First-principles data

Crystal & Symmetry & System & Functional & Remark & Result \\
\hline
Bi$_4$Ti$_3$O$_{12}$ (bismuth titanate) & Pc & (100)-oriented surface & r2SCAN meta-GGA & - & surface energy 0.86 J/m2 \\
CaPtSi & P2$_1$3 & - & r2SCAN meta-GGA & - & shear modulus 24 GPa; Young's modulus 65 GPa \\
Li2PbZn3O6 & P31m & - & r2SCAN+rVV10 & - & bulk modulus 100 GPa \\
Ba2WRe2O12 & P-1 & (001) surface & r2SCAN meta-GGA & - & adsorption energy of H2O by r2SCAN -0.71 eV \\
AlSbO$_4$ (aluminum antimonate) & I4$_1$md & - & r2SCAN+rVV10 & - & shear modulus 132 GPa; Young's modulus 331 GPa \\
La3Ga2O2Br & I-4m2 & - & r2SCAN+rVV10 & the magnetic order is undecided & largest atomic moment 0.10 μB; magnetisation 0.02 T; size of the spin polarisation at Fermi level 7 % \\
LaIrSe$_3$ & Pnma & elements: metals & r2SCAN meta-GGA & - & energy of the cheapest swap of two unlike atoms 3.33 eV \\
cubic ytterbium pyrogermanate & - & - & r2SCAN meta-GGA & - & density 8.41 g/cm³; cohesive energy 5.54 eV/atom \\
Ac$_3$AlO$_6$ & Cmc2$_1$ & - & DD-r2SCANH with spin-orbit coupling & - & excess of the least direct gap over the band gap by DD-r2SCANH 0.00 eV \\
Ti$_6$Sn$_2$O & I4/mmm & - & r2SCAN meta-GGA & - & magnetic moment 0.00 μB/atom \\
TiMoSiO$_4$(PO$_4$)$_2$ & P$\bar{1}$ & - & r2SCAN+U+rVV10 & - & magnetic moment 0.00 μB/atom \\
Sc$_2$Ge$_2$O$_7$ (scandium pyrogermanate) & C2/c & - & r2SCAN meta-GGA & - & bulk modulus 141 GPa \\
Sc$_3$TiO$_6$ & Ia$\bar{3}$ & - & r2SCAN+U & the magnetic order is undecided & largest atomic moment 0.71 μB; magnetisation 0.10 T; lead of parallel spins over the best other order 0.0 meV per magnetic atom \\
Li$_2$HgSiO$_4$ & Pmn2$_1$ & - & DD-RSH-CAM with spin-orbit coupling & - & calculated band gap 4.58 eV \\
La$_8$LuSc$_7$SbAsSe$_{12}$S$_8$Br$_2$ & P1 & $\mathrm{V_{Sc}}$ (q = 0) & r2SCAN meta-GGA & - & change of the net moment by a vacancy 1 μB \\
ordered K$_{0.5}$Li$_{0.5}$CuSi$_2$O$_5$F & P$\bar{1}$ & - & r2SCAN+U & - & shear modulus 30 GPa; Young's modulus 80 GPa \\